Crystal, Case, Theory, Remark, Result
gaseous HfCpF2, name: (cyclopentadienyl)difluorohafnium, G0W0@ωB97X-D3(BJ)//ωB97X-D3(BJ), not checked against measurements, "electron binding energy of occupied level 19, numbered downward from the highest with degenerate levels taken together 35.3 eV"
gaseous SiF3(Me-amd), "name: (N,N'-dimethylacetamidinato)trifluorosilane", G0W0@ωB97X-D3(BJ)//ωB97X-D3(BJ), -, "electron binding energy of occupied level 19, numbered downward from the highest with degenerate levels taken together 18.0 eV; electron binding energy of occupied level 20, numbered downward from the highest with degenerate levels taken together 19.4 eV"
gaseous AlMe(Me-amd), "name: (N,N'-dimethylacetamidinato)(methyl)aluminium", G0W0@ωB97X-D3(BJ)//ωB97X-D3(BJ), not checked against measurements, "electron binding energy of occupied level 19, numbered downward from the highest with degenerate levels taken together 23.4 eV; electron binding energy of occupied level 20, numbered downward from the highest with degenerate levels taken together 24.1 eV; electron binding energy of occupied level 21, numbered downward from the highest with degenerate levels taken together 26.9 eV; electron binding energy of occupied level 22, numbered downward from the highest with degenerate levels taken together 29.6 eV"
gaseous MoMeF4, name: tetrafluoro(methyl)molybdenum, G0W0@ωB97X-D3(BJ)//ωB97X-D3(BJ), not checked against measurements, "electron binding energy of occupied level 19, numbered downward from the highest with degenerate levels taken together 36.2 eV; electron binding energy of occupied level 20, numbered downward from the highest with degenerate levels taken together 37.3 eV"
gaseous SiMe2(OEt), name: ethoxodimethylsilicon, G0W0@ωB97X-D3(BJ)//ωB97X-D3(BJ), not checked against measurements, "electron binding energy of occupied level 19, numbered downward from the highest with degenerate levels taken together 24.2 eV; electron binding energy of occupied level 20, numbered downward from the highest with degenerate levels taken together 30.8 eV"
gaseous MoO2Cl2(thf), name: dichlorodioxo(tetrahydrofuran)molybdenum, G0W0@ωB97X-D3(BJ)//ωB97X-D3(BJ), not checked against measurements, "electron binding energy of occupied level 19, numbered downward from the highest with degenerate levels taken together 17.9 eV; electron binding energy of occupied level 20, numbered downward from the highest with degenerate levels taken together 20.4 eV; electron binding energy of occupied level 21, numbered downward from the highest with degenerate levels taken together 20.8 eV; electron binding energy of occupied level 22, numbered downward from the highest with degenerate levels taken together 24.6 eV; electron binding energy of occupied level 23, numbered downward from the highest with degenerate levels taken together 24.6 eV; electron binding energy of occupied level 24, numbered downward from the highest with degenerate levels taken together 25.0 eV"
gaseous FeF(CO)2, name: dicarbonylfluoroiron, G0W0@ωB97X-D3(BJ)//ωB97X-D3(BJ), not checked against measurements; a ground state's spin is unsure, "electron binding energy of occupied level 19, numbered downward from the highest with degenerate levels taken together 35.9 eV"
gaseous Si(OMe)2(OEt), name: ethoxodimethoxosilicon, G0W0@ωB97X-D3(BJ)//ωB97X-D3(BJ), not checked against measurements, "electron binding energy of occupied level 19, numbered downward from the highest with degenerate levels taken together 24.2 eV; electron binding energy of occupied level 20, numbered downward from the highest with degenerate levels taken together 30.9 eV; electron binding energy of occupied level 21, numbered downward from the highest with degenerate levels taken together 31.6 eV"
gaseous Co(CO)2(NO)(PMe3), name: dicarbonyl(nitrosyl)(trimethylphosphine)cobalt, G0W0@ωB97X-D3(BJ)//ωB97X-D3(BJ), not checked against measurements; spin-contaminated, "electron binding energy of occupied level 19, numbered downward from the highest with degenerate levels taken together 15.3 eV; electron binding energy of occupied level 20, numbered downward from the highest with degenerate levels taken together 15.5 eV; electron binding energy of occupied level 21, numbered downward from the highest with degenerate levels taken together 15.6 eV; electron binding energy of occupied level 22, numbered downward from the highest with degenerate levels taken together 15.7 eV; electron binding energy of occupied level 23, numbered downward from the highest with degenerate levels taken together 15.7 eV; electron binding energy of occupied level 24, numbered downward from the highest with degenerate levels taken together 15.7 eV"
gaseous NbCl5(OMe2), name: pentachloro(dimethyl ether)niobium, G0W0@ωB97X-D3(BJ)//ωB97X-D3(BJ), not checked against measurements, "electron binding energy of occupied level 19, numbered downward from the highest with degenerate levels taken together 24.5 eV; electron binding energy of occupied level 20, numbered downward from the highest with degenerate levels taken together 25.0 eV; electron binding energy of occupied level 21, numbered downward from the highest with degenerate levels taken together 33.4 eV"
gaseous Ru(OMe)2, name: dimethoxoruthenium, G0W0@ωB97X-D3(BJ)//ωB97X-D3(BJ), not checked against measurements, "electron binding energy of occupied level 19, numbered downward from the highest with degenerate levels taken together 15.7 eV; electron binding energy of occupied level 20, numbered downward from the highest with degenerate levels taken together 16.2 eV; electron binding energy of occupied level 21, numbered downward from the highest with degenerate levels taken together 21.8 eV; electron binding energy of occupied level 22, numbered downward from the highest with degenerate levels taken together 29.6 eV; electron binding energy of occupied level 23, numbered downward from the highest with degenerate levels taken together 30.2 eV"
gaseous Mn(allyl), name: (allyl)manganese, G0W0@ωB97X-D3(BJ)//ωB97X-D3(BJ), not checked against measurements, "electron binding energy of occupied level 19, numbered downward from the highest with degenerate levels taken together 21.6 eV; electron binding energy of occupied level 20, numbered downward from the highest with degenerate levels taken together 25.2 eV"
gaseous As(OMe)2, name: dimethoxoarsenic, G0W0@ωB97X-D3(BJ)//ωB97X-D3(BJ), not checked against measurements, "electron binding energy of occupied level 19, numbered downward from the highest with degenerate levels taken together 31.4 eV"
gaseous AlCl(NEt2), name: chloro(diethylamido)aluminium, G0W0@ωB97X-D3(BJ)//ωB97X-D3(BJ), not checked against measurements, "electron binding energy of occupied level 19, numbered downward from the highest with degenerate levels taken together 24.5 eV; electron binding energy of occupied level 20, numbered downward from the highest with degenerate levels taken together 27.5 eV"
gaseous Mo(CO)4(CNMe), name: tetracarbonyl(methyl isocyanide)molybdenum, G0W0@ωB97X-D3(BJ)//ωB97X-D3(BJ), not checked against measurements, "electron binding energy of occupied level 19, numbered downward from the highest with degenerate levels taken together 34.1 eV"
gaseous CuF(OH), name: fluoro(hydroxo)copper, G0W0@ωB97X-D3(BJ)//ωB97X-D3(BJ), not checked against measurements, "electron binding energy of occupied level 19, numbered downward from the highest with degenerate levels taken together 31.6 eV; electron binding energy of occupied level 20, numbered downward from the highest with degenerate levels taken together 34.5 eV"
gaseous Mo(NMe2)2, name: bis(dimethylamido)molybdenum, G0W0@ωB97X-D3(BJ)//ωB97X-D3(BJ), not checked against measurements, "electron binding energy of occupied level 19, numbered downward from the highest with degenerate levels taken together 19.7 eV; electron binding energy of occupied level 20, numbered downward from the highest with degenerate levels taken together 22.6 eV; electron binding energy of occupied level 21, numbered downward from the highest with degenerate levels taken together 26.9 eV"
gaseous Cu(acac)(NMe3), name: (acetylacetonato)(trimethylamine)copper, G0W0@ωB97X-D3(BJ)//ωB97X-D3(BJ), not checked against measurements, "electron binding energy of occupied level 19, numbered downward from the highest with degenerate levels taken together 15.5 eV; electron binding energy of occupied level 20, numbered downward from the highest with degenerate levels taken together 16.6 eV; electron binding energy of occupied level 21, numbered downward from the highest with degenerate levels taken together 16.6 eV; electron binding energy of occupied level 22, numbered downward from the highest with degenerate levels taken together 17.2 eV; electron binding energy of occupied level 23, numbered downward from the highest with degenerate levels taken together 18.5 eV; electron binding energy of occupied level 24, numbered downward from the highest with degenerate levels taken together 20.5 eV"
gaseous MoCl4(OEt), name: tetrachloro(ethoxo)molybdenum, G0W0@ωB97X-D3(BJ)//ωB97X-D3(BJ), not checked against measurements, "electron binding energy of occupied level 19, numbered downward from the highest with degenerate levels taken together 14.9 eV; electron binding energy of occupied level 20, numbered downward from the highest with degenerate levels taken together 16.2 eV; electron binding energy of occupied level 21, numbered downward from the highest with degenerate levels taken together 17.5 eV; electron binding energy of occupied level 22, numbered downward from the highest with degenerate levels taken together 17.7 eV; electron binding energy of occupied level 23, numbered downward from the highest with degenerate levels taken together 21.7 eV; electron binding energy of occupied level 24, numbered downward from the highest with degenerate levels taken together 24.4 eV"
gaseous Ru(Me-amd)(CO), "name: carbonyl(N,N'-dimethylacetamidinato)ruthenium", G0W0@ωB97X-D3(BJ)//ωB97X-D3(BJ), not checked against measurements, "electron binding energy of occupied level 19, numbered downward from the highest with degenerate levels taken together 14.6 eV; electron binding energy of occupied level 20, numbered downward from the highest with degenerate levels taken together 15.6 eV; electron binding energy of occupied level 21, numbered downward from the highest with degenerate levels taken together 16.2 eV; electron binding energy of occupied level 22, numbered downward from the highest with degenerate levels taken together 17.3 eV; electron binding energy of occupied level 23, numbered downward from the highest with degenerate levels taken together 17.8 eV; electron binding energy of occupied level 24, numbered downward from the highest with degenerate levels taken together 21.1 eV"
gaseous Al(NEt2)2, name: bis(diethylamido)aluminium, G0W0@ωB97X-D3(BJ)//ωB97X-D3(BJ), not checked against measurements, "electron binding energy of occupied level 19, numbered downward from the highest with degenerate levels taken together 18.6 eV; electron binding energy of occupied level 20, numbered downward from the highest with degenerate levels taken together 19.0 eV; electron binding energy of occupied level 21, numbered downward from the highest with degenerate levels taken together 20.6 eV; electron binding energy of occupied level 22, numbered downward from the highest with degenerate levels taken together 22.7 eV; electron binding energy of occupied level 23, numbered downward from the highest with degenerate levels taken together 24.1 eV; electron binding energy of occupied level 24, numbered downward from the highest with degenerate levels taken together 27.1 eV"
gaseous RhS2, name: rhodium disulfide, G0W0@ωB97X-D3(BJ)//ωB97X-D3(BJ), "not checked against measurements; a ground state's spin is unsure; a species has a lower, rearranged form", "electron binding energy of occupied level 19, numbered downward from the highest with degenerate levels taken together 21.8 eV"
gaseous Zr(NMe2)3(SMe), name: tris(dimethylamido)(methanethiolato)zirconium, G0W0@ωB97X-D3(BJ)//ωB97X-D3(BJ), not checked against measurements, "electron binding energy of occupied level 19, numbered downward from the highest with degenerate levels taken together 27.0 eV; electron binding energy of occupied level 20, numbered downward from the highest with degenerate levels taken together 35.8 eV"
gaseous W(CO)4(py), name: tetracarbonyl(pyridine)tungsten, G0W0@ωB97X-D3(BJ)//ωB97X-D3(BJ), not checked against measurements, "electron binding energy of occupied level 19, numbered downward from the highest with degenerate levels taken together 17.5 eV; electron binding energy of occupied level 20, numbered downward from the highest with degenerate levels taken together 18.0 eV; electron binding energy of occupied level 21, numbered downward from the highest with degenerate levels taken together 18.4 eV; electron binding energy of occupied level 22, numbered downward from the highest with degenerate levels taken together 19.0 eV; electron binding energy of occupied level 23, numbered downward from the highest with degenerate levels taken together 21.8 eV; electron binding energy of occupied level 24, numbered downward from the highest with degenerate levels taken together 25.5 eV"
gaseous RhCp(CO)(CNMe), name: carbonyl(cyclopentadienyl)(methyl isocyanide)rhodium, G0W0@ωB97X-D3(BJ)//ωB97X-D3(BJ), not checked against measurements, "electron binding energy of occupied level 19, numbered downward from the highest with degenerate levels taken together 22.3 eV; electron binding energy of occupied level 20, numbered downward from the highest with degenerate levels taken together 25.0 eV; electron binding energy of occupied level 21, numbered downward from the highest with degenerate levels taken together 26.7 eV; electron binding energy of occupied level 22, numbered downward from the highest with degenerate levels taken together 29.8 eV; electron binding energy of occupied level 23, numbered downward from the highest with degenerate levels taken together 33.5 eV"